Calculations on HgCd2Se2S (space group Cmc21, #36) with DD-RSH-CAM with spin-orbit coupling yield a calculated energy band gap of 1.50 eV.